Within WC, Cr2IrAu5 (I4/mmm) is found to have a net moment of 1.0 μB per atom. Within r2SCAN+rVV10, NiCoS2 (P-4m2, no. 115) is found to have an energy of formation of -0.4 eV per atom. Within DFT-PBEsol, MgCrO2 (P4/mmm, no. 123) (remark: not the ground state) is found to have a lowest optical phonon at the zone centre (negative if imaginary) of 226.1 cm⁻¹. HfZrSe2Te2 (Cm, no. 8) (biaxial ε∥ = -3%, (100) plane) was studied in r2SCAN+D3(BJ), where its density of states within about 0.2 eV of the Fermi level equals 0.201 states/eV per atom, its energy relative to the unstrained cell equals 17.34 meV/atom and its mean in-plane stress, positive in tension equals -3.459 GPa. Ta2PtTi3 (R-3m, no. 166) was studied in EAM (force field), where its lowest optical phonon at the zone centre (negative if imaginary) equals -81.39 cm⁻¹. Within DFT-PBEsol, MgInAlS4 (I-4, no. 82) is found to have a static permittivity of 8. Pd3In2S2 (R-3m, no. 166) was studied in DFT-PBEsol (remark: without LO-TO splitting), where its top optical phonon equals 351 cm⁻¹. Within DFT-PBEsol, RbLiZnO2 (I-4m2, no. 119) (remark: without LO-TO splitting) is found to have a top optical phonon of 523 cm⁻¹. D019 Ti3In was studied in PET-OMat-S (machine-learned potential), where its energy relative to the Pm-3m structure equals -5.64 meV/atom. Cd4SeSPo2 (I-4, no. 82) was studied in Hartree-Fock (remark: doubtful: it includes the strain energy of another functional's geometry), where its energy of mixing from Cd2SPo and Cd2SePo in the I-42d structure equals 0.511 meV/atom. Zr3GaC (Pm-3m, no. 221) was studied in PET-MAD-S 1.6 (machine-learned potential), where its volume equals 18 Å³ per atom. Within AM05, MnFeSi8 (Cmmm, no. 65) (remark: doubtful: it includes the strain energy of another functional's geometry) is found to have an energy of mixing from FeSi4 and MnSi4 in the I4/mmm structure of 1.041 meV/atom.